r2SCAN on r2SCAN+rVV10 geometries gives a freestanding HfO₂ membrane with (1̄11) faces and 6 cation layers, derived from the monoclinic P21/c polymorph (with 2 H2O taken up on each face, doped with 1 Si for Hf per 44 Å² cell, dopants in the outermost cation layer) (remark: not checked against measurements; includes a lasting rearrangement of the host) an energy to dissolve Si, consuming low cristobalite and producing monoclinic HfO₂ of 0.932 eV per Si.